DFT results

amorphous Si3N4 with 4.3 NH2 and 4.3 NH per nm², C atom (bonded to 3 H and Al; one of 2 alike) of intact adsorbed AlMe2(OiPr), coverage 0.86 per nm²
functional: r2SCAN ΔSCF on r2SCAN+rVV10 geometries
remark: not checked against measurements; one small patch, and a learned potential made the glass; the surface is metastable, as it has a lower form
core-level C 1s binding-energy shift (relative to C bonded to 3 H and Al in gaseous AlMe2(OiPr)): -2.19 eV
initial-state part of the C 1s shift (relative to C bonded to 3 H and Al in gaseous AlMe2(OiPr)): -1.28 eV
final-state (screening) part of the C 1s shift (relative to C bonded to 3 H and Al in gaseous AlMe2(OiPr)): -0.91 eV

scission of AlI$_2$* into AlI* and I* on γ-TiAl(110) terminated by Al
functional: rev-vdW-DF2
remark: this method missed its lab check
activation barrier from the adsorbed reactant: 0.22 eV